First-principles data

compound & symmetry & system & theory & remark & result \\
\hline
monoclinic ZrO2 & P21/c & Re on Zr's site, in its lowest form at each charge & r2SCAN & the supercell may bias an open shell's anisotropy; not checked against measurements & lowest of the three principal elastic dipole components, charge +2, Fermi level pinned to the VBM (positive = lattice dilation) -12.9 eV; intermediate principal value of the elastic dipole tensor (positive = expansive) for charge state +2, Fermi level at the VBM -5.7 eV; largest principal value of the elastic dipole tensor in charge state +2 with the Fermi level at the VBM (positive for lattice expansion) -3.1 eV \\
theta-Al$_2$O$_3$ & C2/m, No. 12 & vacancy–nitrogen complex (V$_\text{O}$–N$_\text{O}$), most stable geometry for each charge state & r2SCAN & not checked against measurements & lowest of the three principal elastic dipole components, charge -1, Fermi level pinned to the VBM (positive = lattice dilation) -2.1 eV; intermediate principal value of the elastic dipole tensor (positive = expansive) for charge state -1, Fermi level at the VBM 2.1 eV; largest principal value of the elastic dipole tensor in charge state -1 with the Fermi level at the VBM (positive for lattice expansion) 5.1 eV \\
zinc-blende ZnS & - & phosphorus-for-sulfur substitution, most stable geometry for each charge state & HSE06 & not checked against measurements & lowest of the three principal elastic dipole components, charge +1, Fermi level pinned to the VBM (positive = lattice dilation) 3.5 eV; intermediate principal value of the elastic dipole tensor (positive = expansive) for charge state +1, Fermi level at the VBM 9.9 eV; largest principal value of the elastic dipole tensor in charge state +1 with the Fermi level at the VBM (positive for lattice expansion) 12.6 eV \\
hafnon (HfSiO$_4$) & - & nitrogen-for-oxygen substitution, most stable geometry for each charge state & r2SCAN & not checked against measurements & lowest of the three principal elastic dipole components, charge -1, Fermi level pinned to the VBM (positive = lattice dilation) 3.4 eV; intermediate principal value of the elastic dipole tensor (positive = expansive) for charge state -1, Fermi level at the VBM 4.1 eV; largest principal value of the elastic dipole tensor in charge state -1 with the Fermi level at the VBM (positive for lattice expansion) 7.4 eV \\
AlN (aluminum nitride) & - & oxygen–lithium complex (O$_\text{N}$–Li$_\text{Al}$), most stable geometry for each charge state & DD-r2SCAN & the spin is unsure; not checked against measurements & lowest of the three principal elastic dipole components, charge +1, Fermi level pinned to the VBM (positive = lattice dilation) -0.8 eV; intermediate principal value of the elastic dipole tensor (positive = expansive) for charge state +1, Fermi level at the VBM 3.0 eV; largest principal value of the elastic dipole tensor in charge state +1 with the Fermi level at the VBM (positive for lattice expansion) 8.6 eV \\
anatase (TiO$_2$) & - & vacancy–aluminum complex (V$_\text{O}$–Al$_\text{Ti}$), most stable geometry for each charge state & HSE06 & the supercell may bias an open shell's anisotropy; not checked against measurements & lowest of the three principal elastic dipole components, charge +2, Fermi level pinned to the VBM (positive = lattice dilation) 1.9 eV; intermediate principal value of the elastic dipole tensor (positive = expansive) for charge state +2, Fermi level at the VBM 9.5 eV; largest principal value of the elastic dipole tensor in charge state +2 with the Fermi level at the VBM (positive for lattice expansion) 14.5 eV \\
zinc-blende BN & - & vacancy–oxygen complex (V$_\text{N}$–O$_\text{N}$), most stable geometry for each charge state & r2SCAN & not checked against measurements & lowest eigenvalue of the elastic dipole tensor in charge state 0 (positive for lattice expansion) -22.1 eV; intermediate principal elastic dipole component, charge 0 (sign convention: positive = expansive) -6.8 eV; largest principal value of the elastic dipole tensor in charge state 0 (positive for lattice expansion) 23.1 eV \\
diamond (C) & - & germanium at an interstitial site, at the energy minimum of the migration path & HSE06 & a rival form or path lies close; the same calculation in r2SCAN missed its lab check & lowest of the three principal elastic dipole components, charge +2, Fermi level pinned to the VBM (positive = lattice dilation) 42.5 eV; intermediate principal value of the elastic dipole tensor (positive = expansive) for charge state +2, Fermi level at the VBM 54.4 eV; largest principal value of the elastic dipole tensor in charge state +2 with the Fermi level at the VBM (positive for lattice expansion) 85.7 eV \\
diamond-cubic Ge & Fd-3m & N on Ge's site, in its lowest form at each charge & DD-r2SCAN & - & lowest of the three principal elastic dipole components, charge -1, Fermi level pinned to the VBM (positive = lattice dilation) -15.1 eV; intermediate principal value of the elastic dipole tensor (positive = expansive) for charge state -1, Fermi level at the VBM -15.1 eV; largest principal value of the elastic dipole tensor in charge state -1 with the Fermi level at the VBM (positive for lattice expansion) 4.1 eV \\
HfO2 & Pca21 & Al on Hf's site next to N on O's site, in its lowest form at each charge & DD-r2SCAN & the supercell may bias an open shell's anisotropy; not checked against measurements & lowest of the three principal elastic dipole components, charge +1, Fermi level pinned to the VBM (positive = lattice dilation) -0.1 eV; intermediate principal value of the elastic dipole tensor (positive = expansive) for charge state +1, Fermi level at the VBM 1.4 eV; largest principal value of the elastic dipole tensor in charge state +1 with the Fermi level at the VBM (positive for lattice expansion) 4.1 eV \\
Si & - & nickel–boron complex (Ni$_\text{i}$–B$_\text{Si}$), most stable geometry for each charge state & DD-r2SCAN & - & lowest of the three principal elastic dipole components, charge -1, Fermi level pinned to the VBM (positive = lattice dilation) -9.4 eV; intermediate principal value of the elastic dipole tensor (positive = expansive) for charge state -1, Fermi level at the VBM -9.4 eV; largest principal value of the elastic dipole tensor in charge state -1 with the Fermi level at the VBM (positive for lattice expansion) -8.5 eV \\
ZnTe & F-43m & interstitial H next to interstitial H, in its lowest form at each charge & HSE06 & not checked against measurements & lowest eigenvalue of the elastic dipole tensor in charge state 0 (positive for lattice expansion) 1.6 eV; intermediate principal elastic dipole component, charge 0 (sign convention: positive = expansive) 1.9 eV; largest principal value of the elastic dipole tensor in charge state 0 (positive for lattice expansion) 1.9 eV \\
alpha-quartz SiO$_2$ & - & copper at an interstitial site, most stable geometry for each charge state & r2SCAN & the supercell may bias an open shell's anisotropy; not checked against measurements & lowest of the three principal elastic dipole components, charge +2, Fermi level pinned to the VBM (positive = lattice dilation) -2.0 eV; intermediate principal value of the elastic dipole tensor (positive = expansive) for charge state +2, Fermi level at the VBM -1.3 eV; largest principal value of the elastic dipole tensor in charge state +2 with the Fermi level at the VBM (positive for lattice expansion) 3.6 eV \\
zircon (ZrSiO$_4$) & - & hydrogen at an interstitial site, most stable geometry for each charge state & DD-r2SCAN & not checked against measurements & lowest of the three principal elastic dipole components, charge -1, Fermi level pinned to the VBM (positive = lattice dilation) -3.0 eV; intermediate principal value of the elastic dipole tensor (positive = expansive) for charge state -1, Fermi level at the VBM 4.3 eV; largest principal value of the elastic dipole tensor in charge state -1 with the Fermi level at the VBM (positive for lattice expansion) 13.8 eV \\
beta-Ga$_2$O$_3$ & C2/m, No. 12 & oxygen–aluminum complex (O$_\text{i}$–Al$_\text{Ga}$), most stable geometry for each charge state & r2SCAN & not checked against measurements & lowest eigenvalue of the elastic dipole tensor in charge state 0 (positive for lattice expansion) 1.1 eV; intermediate principal elastic dipole component, charge 0 (sign convention: positive = expansive) 5.5 eV; largest principal value of the elastic dipole tensor in charge state 0 (positive for lattice expansion) 11.9 eV \\
bixbyite In$_2$O$_3$ & - & carbon–aluminum complex (C$_\text{O}$–Al$_\text{In}$), most stable geometry for each charge state & r2SCAN & not checked against measurements & lowest of the three principal elastic dipole components, charge +4, Fermi level pinned to the VBM (positive = lattice dilation) 10.4 eV; intermediate principal value of the elastic dipole tensor (positive = expansive) for charge state +4, Fermi level at the VBM 14.8 eV; largest principal value of the elastic dipole tensor in charge state +4 with the Fermi level at the VBM (positive for lattice expansion) 24.2 eV \\
InGaZnO$_4$ (indium gallium zinc oxide) & P2/m, No. 10 & magnesium-for-zinc substitution, cation-ordered structure, lowest-energy configuration for each charge state & HSE06 & not checked against measurements & lowest eigenvalue of the elastic dipole tensor in charge state 0 (positive for lattice expansion) -1.4 eV; intermediate principal elastic dipole component, charge 0 (sign convention: positive = expansive) -0.5 eV; largest principal value of the elastic dipole tensor in charge state 0 (positive for lattice expansion) 0.0 eV \\
GaN (gallium nitride) & - & zirconium at an interstitial site, at the energy minimum of the migration path & PBEsol & a rival form or path lies close; not checked against measurements & lowest of the three principal elastic dipole components, charge +2, Fermi level pinned to the VBM (positive = lattice dilation) 24.2 eV; intermediate principal value of the elastic dipole tensor (positive = expansive) for charge state +2, Fermi level at the VBM 32.1 eV; largest principal value of the elastic dipole tensor in charge state +2 with the Fermi level at the VBM (positive for lattice expansion) 33.0 eV \\
hexagonal La2O3 & P-3m1 & Ge on La's site, in its lowest form at each charge & DD-r2SCAN & not checked against measurements & lowest of the three principal elastic dipole components, charge -3, Fermi level pinned to the VBM (positive = lattice dilation) 4.8 eV; intermediate principal value of the elastic dipole tensor (positive = expansive) for charge state -3, Fermi level at the VBM 19.5 eV; largest principal value of the elastic dipole tensor in charge state -3 with the Fermi level at the VBM (positive for lattice expansion) 23.4 eV \\
bixbyite Y$_2$O$_3$ & - & oxygen–oxygen complex (O$_\text{i}$–O$_\text{i}$), most stable geometry for each charge state & HSE06 & the supercell may bias an open shell's anisotropy; not checked against measurements & lowest of the three principal elastic dipole components, charge +1, Fermi level pinned to the VBM (positive = lattice dilation) 7.7 eV; intermediate principal value of the elastic dipole tensor (positive = expansive) for charge state +1, Fermi level at the VBM 18.2 eV; largest principal value of the elastic dipole tensor in charge state +1 with the Fermi level at the VBM (positive for lattice expansion) 22.9 eV \\
rutile SnO$_2$ & - & vacancy–nitrogen complex (V$_\text{O}$–N$_\text{O}$), at the energy minimum of the migration path & r2SCAN & a rival form or path lies close; not checked against measurements & lowest of the three principal elastic dipole components, charge +1, Fermi level pinned to the VBM (positive = lattice dilation) -1.8 eV; intermediate principal value of the elastic dipole tensor (positive = expansive) for charge state +1, Fermi level at the VBM 6.7 eV; largest principal value of the elastic dipole tensor in charge state +1 with the Fermi level at the VBM (positive for lattice expansion) 8.2 eV \\
Ir & - & gold–vacancy pair (V$_\text{Ir}$–Au$_\text{Ir}$), at the energy minimum of the migration path & r2SCAN & the same calculation in PBEsol missed its lab check & lowest eigenvalue of the elastic dipole tensor (positive for lattice expansion) -6.8 eV; P$_2$, elastic dipole tensor eigenvalue with P$_1$ ≤ P$_2$ ≤ P$_3$ (positive for expansion) -5.6 eV; elastic dipole tensor, max. principal value (> 0 for expansion) -4.9 eV \\
TiN (titanium nitride) & - & vacancy–niobium complex (V$_\text{Ti}$–Nb$_\text{Ti}$), at the energy minimum of the migration path & PBEsol & not checked against measurements & lowest eigenvalue of the elastic dipole tensor (positive for lattice expansion) -1.7 eV; P$_2$, elastic dipole tensor eigenvalue with P$_1$ ≤ P$_2$ ≤ P$_3$ (positive for expansion) -0.9 eV; elastic dipole tensor, max. principal value (> 0 for expansion) -0.3 eV \\
CuAu-type InGaAs$_2$ & - & gallium–arsenic divacancy (V$_\text{Ga}$–V$_\text{As}$), alloy with ordered site occupancies, energetically preferred defect structure taken separately for each charge & HSE06 & not checked against measurements & lowest of the three principal elastic dipole components, charge -2, Fermi level pinned to the VBM (positive = lattice dilation) -19.4 eV; intermediate principal value of the elastic dipole tensor (positive = expansive) for charge state -2, Fermi level at the VBM -7.9 eV; largest principal value of the elastic dipole tensor in charge state -2 with the Fermi level at the VBM (positive for lattice expansion) -5.1 eV \\
HfZrO4 & Pc & Al on Hf's site next to interstitial H, an ordered alloy, in its lowest form at each charge & r2SCAN & not checked against measurements & lowest of the three principal elastic dipole components, charge -2, Fermi level pinned to the VBM (positive = lattice dilation) -2.9 eV; intermediate principal value of the elastic dipole tensor (positive = expansive) for charge state -2, Fermi level at the VBM -0.7 eV; largest principal value of the elastic dipole tensor in charge state -2 with the Fermi level at the VBM (positive for lattice expansion) 10.8 eV \\
β-Si$_3$N$_4$ & - & palladium-for-silicon substitution, most stable geometry for each charge state & HSE06 & the spin is unsure; the supercell may bias an open shell's anisotropy; not checked against measurements & lowest eigenvalue of the elastic dipole tensor in charge state 0 (positive for lattice expansion) 4.1 eV; intermediate principal elastic dipole component, charge 0 (sign convention: positive = expansive) 14.0 eV; largest principal value of the elastic dipole tensor in charge state 0 (positive for lattice expansion) 19.1 eV \\
W & - & indium–vacancy pair (V$_\text{W}$–In$_\text{W}$), at the energy minimum of the migration path & RPBE & the same calculation in PBEsol missed its lab check & lowest eigenvalue of the elastic dipole tensor (positive for lattice expansion) -8.6 eV; P$_2$, elastic dipole tensor eigenvalue with P$_1$ ≤ P$_2$ ≤ P$_3$ (positive for expansion) -0.5 eV; elastic dipole tensor, max. principal value (> 0 for expansion) -0.5 eV \\
sinoite (Si$_2$N$_2$O) & - & vacancy on the nitrogen sublattice, most stable geometry for each charge state & r2SCAN & the same atoms are lower as another defect; the supercell may bias an open shell's anisotropy; not checked against measurements & lowest eigenvalue of the elastic dipole tensor in charge state 0 (positive for lattice expansion) -14.2 eV; intermediate principal elastic dipole component, charge 0 (sign convention: positive = expansive) -0.2 eV; largest principal value of the elastic dipole tensor in charge state 0 (positive for lattice expansion) 3.6 eV \\
zinc-blende InP & F-43m & Si on In's site next to a vacancy of In, in the lowest form on its migration path & HSE06 & the same calculation in r2SCAN missed its lab check & lowest of the three principal elastic dipole components, charge -2, Fermi level pinned to the VBM (positive = lattice dilation) -17.2 eV; intermediate principal value of the elastic dipole tensor (positive = expansive) for charge state -2, Fermi level at the VBM -16.5 eV; largest principal value of the elastic dipole tensor in charge state -2 with the Fermi level at the VBM (positive for lattice expansion) -13.7 eV \\
zinc-blende SiGe & F-43m & Pd on Si's site, an ordered alloy, in its lowest form at each charge & DD-r2SCAN & the same atoms are lower as another defect; the spin is unsure; not checked against measurements & lowest eigenvalue of the elastic dipole tensor in charge state 0 (positive for lattice expansion) -4.2 eV; intermediate principal elastic dipole component, charge 0 (sign convention: positive = expansive) -4.2 eV; largest principal value of the elastic dipole tensor in charge state 0 (positive for lattice expansion) 9.4 eV \\
AlAs (aluminum arsenide) & - & hydrogen at an interstitial site, most stable geometry for each charge state & DD-r2SCAN & not checked against measurements & lowest of the three principal elastic dipole components, charge +1, Fermi level pinned to the VBM (positive = lattice dilation) 4.0 eV; intermediate principal value of the elastic dipole tensor (positive = expansive) for charge state +1, Fermi level at the VBM 4.0 eV; largest principal value of the elastic dipole tensor in charge state +1 with the Fermi level at the VBM (positive for lattice expansion) 7.3 eV \\
MgO (magnesium oxide) & - & gallium at an interstitial site, at the energy minimum of the migration path & HSE06 & a rival form or path lies close; not checked against measurements & lowest of the three principal elastic dipole components, charge +1, Fermi level pinned to the VBM (positive = lattice dilation) 26.1 eV; intermediate principal value of the elastic dipole tensor (positive = expansive) for charge state +1, Fermi level at the VBM 26.1 eV; largest principal value of the elastic dipole tensor in charge state +1 with the Fermi level at the VBM (positive for lattice expansion) 39.9 eV \\